Calculated properties

Compound & Symmetry & System & Functional & Calculated band gap [eV] & observed \\
\hline
monoclinic ordered Ga0.25Al0.75P & Cm & - & AM05 & 1.53 & - \\
trigonal ZnSiN2 & P3m1 & -1% strain applied along the [0001] axis & hybrid DFT (HSE06) & 1.86 & - \\
monoclinic VTa3O10 & Pm & at a pressure of 6 GPa & hybrid DFT (HSE06) & 2.47 & - \\
calcite-type InBO3 & - & -1.5% (0001) biaxial strain & DFT (PBE) & 2.58 & unstrained InBO3 (calcite type, R-3c): band gap 5.3 eV (powder) \\